HSE06 hybrid DFT run on MnSn2SbO8 (Cmmm), neutral Sn vacancy, 24-atom cell finished: D(E) averaged from about 0.4 eV below to about 0.4 eV above EF = 0.093 states/eV per atom, spin polarisation near the Fermi level = 63.94 %, net spin magnetisation per cell = 4 Bohr magnetons, highest spin moment of any atom = 2.798 Bohr magnetons
DFT (PBEsol) run on Ru2Ni3Cu2 (R-3m), Au substituting for Ni (next to 12 Ni), 8.33% Au finished: cell parameter a = 2.594 Å, cell length c = 43.25 Å, ⟨d⟩ from the doped site to its 12 NNs = 2.569 Å, relative change in mean atomic volume = 1.807 %
DFT (PBEsol) run on GeSiCSn (100) surface (No. 25), 16.2 Å film finished: work function = 4.74 eV
r2SCAN meta-GGA run on Au4GaSnSb2 (100) surface (No. 139), 11.2 Å film finished: D(E) averaged from about 0.2 eV below to about 0.2 eV above EF = 0.425 states/eV per atom
HSE06 hybrid DFT run on Na3NbSe4 (001) surface (No. 217), 14.7 Å film finished: ⟨dNN⟩ = 2.639 Å, slab thickness between the outermost nuclei = 14.16 Å, shortest interatomic contact = 2.389 Å
r2SCAN+D3(BJ)+SOC run on Sr5N2S2 (100) surface (No. 12), 11.3 Å film finished: E_vac − E_VBM = 3.19 eV
DFT (PBEsol) run on Ti3MoAl2 (Cmmm) finished: D(E) averaged from about 0.4 eV below to about 0.4 eV above EF = 0.626 states/eV per atom
revTPSS run on IrPt2PdSi4 (No. 6) finished: D(E) averaged from about 0.4 eV below to about 0.4 eV above EF = 0.236 states/eV per atom